Simulation summary

formula	space group	system	method	remark	formation energy [eV]
ordered Sc0.8In0.2N	I4/m	neutral missing scandium atom, 30-atom host supercell, chemical potentials taken from the elemental phases	DFT-PBEsol	-	9.39
Na5ReO6	C2/m	neutral missing sodium atom (site 2 of 3), 36-atom host supercell, chemical potentials taken from the elemental phases	LAK	doubtful: it includes the strain energy of another functional's geometry	4.27